GGA-PBEsol run on (10-10)-oriented AsTe2 surface [P-3m1], 14.3 Å film finished: work function = 4.59 eV
GGA-PBEsol run on AlAsGa5N5 [P3], In on the Ga site (In_Ga) (site 3 of 3), 20% In finished: calculated widest gap near the Fermi level = 1.064 eV, calculated gap between filled and empty levels = 1.064 eV
r²SCAN run on (1 0 0)-oriented Ge2PdY2 surface [P4/mbm], 10.1 Å film finished: density of states within about 0.2 eV of the Fermi level = 0.540 states/eV per atom
r²SCAN run on Ge3Ru6SiW2 [I4mm] finished: density = 12.28 g/cm³, mean distance to the nearest neighbour = 2.570 Å, lattice constant a = 4.126 Å, lattice constant c = 19.38 Å, mean distance from Si to its 8 nearest neighbours = 2.535 Å, mean distance from Ge to its 8 nearest neighbours = 2.559 Å
DFT-LDA run on Rh, film, in (001) orientation,, about 9 Å thick, with Ni for the outermost Rh finished: work function = 5.11 eV
MS-PBEl run on Ga2HfMgO6 [R3], neutral antisite Mg on the Ga sublattice (Mg_Ga) (site 1 of 2), 40-atom cell finished: net spin moment of the cell = 1 μB, largest spin moment on one atom = 0.112 μB
r2SCAN+SOC run on Ba3CaMg [Cmcm], (010) surface, 12.1 Å film finished: work function = 2.36 eV
r²SCAN run on Ti4ZnInN2 [P-6m2], S substituting for N, 1 in 8 finished: lattice constant a = 3.077 Å, lattice constant c = 13.71 Å, mean distance from the doped site to its 6 nearest neighbours = 2.266 Å, change in volume per atom = 2.907 %
GGA-PBEsol run on Ag4Mg8Y [C2/m], neutral antisite Mg on the Ag sublattice (Mg_Ag), 26-atom cell, from the pure elements finished: defect formation energy = 0.52 eV
r²SCAN run on Ba2MnO6Po [Fm-3m], neutral antisite Mn on the Po sublattice (Mn_Po), 40-atom cell, from the pure elements (remark: not the ground state) finished: defect formation energy = -1.52 eV
GGA-PBEsol run on (0001)-oriented Fe2Ga3 surface [P-3m1], 14.6 Å film finished: surface energy = 1.86 J/m2
vdW-DF3-opt1 run on GaPdRhZn [F-43m] finished: calculated band gap = 0.00 eV